## V_O–H complex near the o-HfO2(100)/a-SiO2 interface, 0.7 Å from interface 1, on the orthorhombic HfO2 side
HSE06 results
remark: one site in one model
total spin moment in charge state +1: 0.00 μB
nearest-neighbour distance of the H atom (H–Hf), q = +1: 1.981 Å
IAO atomic charge of H for the defect in charge state +1: -0.33 e

## C on Si's site near the interface of SiO2 on 4H-SiC(1-100), 1.3 Å into the 4H-SiC from interface 2, at a site bonded to 3 C + 1 O
HSE06 results
remark: one site in one model
total spin moment in charge state -1: 1 μB
nearest-neighbour distance of the C atom (C–O), q = -1: 1.388 Å
IAO atomic charge of C for the defect in charge state -1: 0.17 e
peak single-atom spin from Hirshfeld population analysis, on C, in the -1 charge state: 0.46 μB

## P_In near the Al2O3/In-terminated InP(001) interface, IF 1, upper cation-terminated (001) InP face against Al2O3, depth 0.9 Å in InP, NN: 2 O, 2 P
HSE06 results
remark: one site in one model
total spin moment in charge state -2: 0.00 μB
nearest-neighbour distance of the P atom (P–O), q = -2: 1.566 Å
IAO atomic charge of P for the defect in charge state -2: 1.04 e

## 2 Cl added to a regular Si-Si bond near the interface of SiO2 on the (001) face of Si (model 2), 1.9 Å deep in Si, measured from interface 1
HSE06 results
remark: one site in one model; its depth differs with its charge
total spin moment in charge state 0: 0.00 μB